Fe₃PtNi₄ (Pmmm), neutral V_Pt, 32-atom cell, from the pure elements; GGA-PBEsol; ΔE_f: 1.6 eV
Rh₂CuAl (Fm-3m), Mn_Cu, 1 in 8; GGA-PBEsol; N(E) within ~0.4 eV of E_F: 0.846 states/eV per atom; spin polarisation near the Fermi level: 6.51 %; total spin moment per cell: 3.89 Bohr magnetons; max. atomic spin moment m_s: 3.123 Bohr magnetons